Calculated properties

Calculations on LiCuPO4 in Pnma with DFT-HSE06 yield a net spin moment of 0.0 μB/atom.

With DFT-r2SCAN, we obtain for Sc4C3 in I4/mmm (remark: the magnetic order is undecided) a net spin moment of 0.1 μB/atom.

Calculations on LiBiSe2 in Fd-3m with r2SCAN+rVV10 yield a net spin moment of 0.0 μB/atom.

Calculations on TaReB4 in Pmma with DFT-r2SCAN yield a net spin moment of 0.0 μB/atom.